compound & space group & system & theory & remark & result \\
\hline
Ge₃Ga₂Te₆ & R3m, no. 160 & (0001) in-plane biaxial strain of +2% & rVV10 & - & density of states within about 0.4 eV of the Fermi energy 0.345 states/eV per atom \\
tetragonal BaPbO₃ & I4/mcm, no. 140 & - & PBEsol0 & - & calculated direct gap E_g,dir 1.101 eV \\
quartz (SiO₂) & P3₂21, no. 154 & (0001) in-plane biaxial strain of -1% & PBE & - & strain energy 0.999 meV per atom; average in-plane stress (σ_xx + σ_yy)/2 (tensile > 0) -0.801 GPa \\
CoP3 & Im-3 & +1.5% biaxial strain in the (111) plane, other dimensions held & PBEsol & doubtful & density of states within about 0.4 eV of the Fermi energy 0.062 states/eV per atom \\
Ba2HgFeS4 & P4/mmm & - & r2SCAN & doubtful: it includes the strain energy of another functional's geometry & formation energy -1.31 eV atom⁻¹ \\
Mn₂FePtCu₄ & Pmm2, no. 25 & - & MACE-MPA-0 (machine-learned potential) & - & modulus of rigidity (Hill average) 59.53 GPa; polycrystalline Young's modulus (Hill) 157.2 GPa; ν_H 0.320; v_L (polycrystal) 4.805 km/s; S-wave velocity of the polycrystalline material 2.472 km/s; θ_D from the mean sound velocity 349.6 K \\
SrPtSb & P-6m2, no. 187 & +1.5% biaxial (0001) strain at constant perpendicular cell length & PBEsol & - & softest optical mode frequency at q = 0 (negative if unstable) 75.60 1/cm \\
ordered Sn₀.₅Ge₀.₅ & I-4m2, no. 119 & (110) in-plane biaxial strain of +0.5% & PBEsol & - & density of states within about 0.2 eV of the Fermi energy 0.459 states/eV per atom; mean Fermi velocity ⟨v_F⟩ 12.09 10⁵ m/s \\